Simulation summary

Within DFT (r2SCAN), CsMoN2 (Fd-3m) is found to have a magnetic moment of 0.00 μB per atom.